1. LuCuO$_{2}$ (R$\bar{3}$m): MS1 (remark: doubtful: it includes the strain energy of another functional's geometry) ΔE$_{f}$ -2.42 eV/atom
2. In$_{3}$Ga$_{5}$NAs$_{7}$ (P1): PBEsol ΔE$_{f}$ -0.07 eV/atom
3. IrRh$_{2}$ (I4$_{1}$/amd): PET-MAD-S 1.6 (machine-learned potential) ΔE$_{f}$ -0.01 eV/atom
4. SrSiAs2 (I-42d): HSE06 ΔE$_{f}$ -0.71 eV/atom
5. CaScB4 (P6/mmm): PET-OMAD-S (machine-learned potential) ΔE$_{f}$ -0.53 eV/atom
6. VMo (P4/nmm): LDA (remark: doubtful: it includes the strain energy of another functional's geometry) ΔE$_{f}$ -0.09 eV/atom
7. Fr$_{3}$YLu$_{2}$S$_{6}$ (C2/m): HSE06 ΔE$_{f}$ -1.96 eV/atom
8. Sc8TeSe3 (Amm2): r2SCAN+SOC (remark: doubtful: it includes the strain energy of another functional's geometry) ΔE$_{f}$ -1.02 eV/atom